formula	system	method	remark	result
clean Pt(111)	O atom (in CO; bonded to C) of the adsorbed product of the step Ru(dmbd)(CO)3 → Ru(dmbd)(CO)2* + CO* (dmbd = 2,3-dimethylbutadiene), θ = 0.94 nm⁻²	RPBE ΔSCF on r2SCAN+rVV10 geometries	not checked against measurements; the program warned about the relaxation's electronic state; the product may have lower forms	O 1s core-level shift relative to O bonded to C in gas-phase Ru(dmbd)(CO)3, with the work function of the adsorbate-free surface added -3.04 eV
a-SiO2 with OH coverage of 4.1 nm⁻²	O atom (in CH2O; bonded to C, and to Si of the surface) of reacted HCHO (inserted into a surface Si-O bond), θ = 0.69 nm⁻²	r2SCAN ΔSCF on r2SCAN+rVV10 geometries	not checked against measurements; one small patch, and a learned potential made the glass; the surface is metastable, as it has a lower form; other products may be lower	O 1s BE shift (reference: O attached to C in HCHO vapor) -0.97 eV; O 1s initial-state shift vs. C-bound O in HCHO(g) 0.62 eV; screening contribution to the O 1s binding energy shift with respect to O bound to C in gaseous HCHO -1.59 eV
amorphous Al2O3 on amorphous InGaZnO4	O atom (bonded to 1 Zn at 1.93 Å and 3 In at 2.15 to 2.21 Å; 2.5 Å from the defect's centre; 3.1 Å into the amorphous InGaZnO4 from the interface) at an O vacancy with added NH (charge 0; 1.2 Å into the amorphous InGaZnO4 from the interface) in a stack	HSE06 ΔSCF	atoms' shifts narrowly missed their lab check; one small model of the interface	O 1s CLS vs. the same atom with the defect absent -0.13 eV
amorphous InGaZnO4 of low density (4.75 g/cm³)	O atom (neighbours Ga at 1.83 Å (which has 3 O), In at 2.03 Å (5 O), Zn at 2.10 Å (4 O); 3.14 Å from the defect) at an O vacancy (charge 0; the missing O was bonded to 1 In, 1 Ga and 1 Zn; nearest metals In at 1.6 Å, Ga at 1.7 Å, Zn at 1.8 Å, In at 3.7 Å and Zn at 4.0 Å)	LAK ΔSCF on r2SCAN geometries	not checked against measurements; a learned potential made the glass	O 1s BE shift vs. mean O BE of the defect-free film -0.47 eV
4H-SiC with SiO2 films on its polar faces (model 3)	O atom (bonded to 2 Si at 1.60 to 1.67 Å with an angle of 148°; 3.4 Å from the defect's centre; 1.6 Å into the amorphous SiO2 from the interface at the C face (000-1) of 4H-SiC) at interstitial C (charge -1; spin moment 1 μB; 0.4 Å into the amorphous SiO2 from the interface at the C face (000-1) of 4H-SiC) in a stack	r2SCAN ΔSCF on HSE06 geometries	atoms' shifts narrowly missed their lab check; one small model of the interface; the mean of any spin-split line; a lower structure may be missing	O 1s CLS vs. the same atom with the defect absent -1.31 eV
amorphous In-Ga-Zn-O (In:Ga:Zn = 5:1:3)	O atom (neighbours Zn at 1.91 Å (which has 4 O), Zn at 1.99 Å (5 O), In at 2.13 Å (5 O), Zn at 2.35 Å (5 O)), pristine, quenched model 2	HSE06 ΔSCF on r2SCAN geometries	not checked against measurements; a learned potential made the glass	O 1s BE shift vs. mean O BE of the defect-free film -0.22 eV
adsorbate-free Si(100) with buckled Si-Si dimers in a p(2×2) arrangement	O atom (bonded to 2 Si of the surface) of reacted N2O (split into N2 (with no bond to the surface) and O (on Si)), θ = 0.85 nm⁻²	PBEsol ΔSCF on r2SCAN+rVV10 geometries	not checked against measurements; other products may be lower	O 1s BE shift (reference: O attached to N in N2O vapor) -5.59 eV
a-HfO2/a-Al2O3 stack	O atom (bonded to 1 Al at 1.82 Å and 2 Hf at 2.07 to 2.17 Å; 1.6 Å from the defect's centre; 1.3 Å into the amorphous HfO2 from the interface) at an O vacancy (charge +1; spin moment 1 μB; 1.7 Å into the amorphous HfO2 from the interface) in a stack	HSE06 ΔSCF	atoms' shifts narrowly missed their lab check; one small model of the interface; the mean of any spin-split line; includes a wider rearrangement of the stack; the carrier is trapped on other atoms nearby	O 1s CLS vs. the same atom with the defect absent -0.26 eV
sinoite (Si2N2O)	B–vacancy complex (B_Si–V_N), charge 0, atom: O with 1 B at 1.38 Å and 1 Si at 1.65 Å, 1.4 Å from the defect	PBEsol ΔSCF on r2SCAN geometries	such values missed their lab check	ΔE_B(O 1s) relative to the perfect crystal 0.26 eV
amorphous In-Zn oxide (In:Zn = 5:1)	O atom (of a hydroxyl; neighbours Zn at 2.03 Å (which has 5 O), In at 2.15 Å (5 O), In at 2.30 Å (6 O); H at 0.966 Å; 0.97 Å from the defect) at an O vacancy holding two H (charge +2; as one H on metal and a hydroxyl; the missing O was bonded to 4 In and 1 Zn; nearest metals Zn at 2.0 Å, In at 2.3 Å, In at 2.6 Å, In at 2.7 Å and In at 2.8 Å)	HSE06 ΔSCF on r2SCAN geometries	a learned potential made the glass; without the cell's charged background, about 0.2 eV higher per unit of positive charge	O 1s BE shift vs. mean O BE of the defect-free film 1.82 eV
clean α-Al2O3(0001) slab	O atom (bonded to C, and to Al of the surface) of intact adsorbed acetic acid, θ = 0.73 nm⁻²	HSE06 ΔSCF on r2SCAN+rVV10 geometries	not checked against measurements; at best metastable, as a reacted form is lower; less sure, as electrons probably drifted into a level that the hole pulls down	O 1s BE shift (reference: O attached to C in AcOH vapor) 1.14 eV
Al2O3 film on a cation-terminated (001) In0.5Ga0.5As substrate	O atom (bonded to 3 Al at 1.79 to 1.81 Å; 2.5 Å from the defect's centre; 2.6 Å into the amorphous Al2O3 from the interface) at an O vacancy (charge +2; 3.3 Å into the amorphous Al2O3 from the interface) in a stack	PBEsol ΔSCF on HSE06 geometries	atoms' shifts narrowly missed their lab check; one small model of the interface; the alloy is an ordered stand-in	O 1s CLS vs. the same atom with the defect absent 0.86 eV; initial-state contribution to the O 1s core-level shift relative to the same atom without the defect 0.90 eV; final-state relaxation contribution to the O 1s BE shift vs. the same atom with no defect -0.04 eV